DFT results

According to r2SCAN+rVV10, Pt3Sn(111) on ZnF2(110) (rutile structure) (remark: this method failed a lab check: a work of adhesion's change between two substrates) has a work of separation of 0.58 J/m2, a work of adhesion (limited to the metal's work of cohesion) of 0.58 J/m2 and a Young contact angle θY of 131 degrees. According to r2SCAN+rVV10 with HSE06 band edges, Pa-3 CuS2(100) on Pnma Sr2Sn(001) (remark: this method failed a lab check: a barrier's change between two metals on one substrate) has an electron barrier height of 0.56 eV and a hole barrier height of -0.03 eV. According to r2SCAN+rVV10, a Ni(111)/CaMoO4(001) stack has a metal–substrate distance of 1.53 Å. At the r²SCAN level, 3C-SiC(110) covered by TiPt3 shows an interfacial energy of 1.45 J/m2.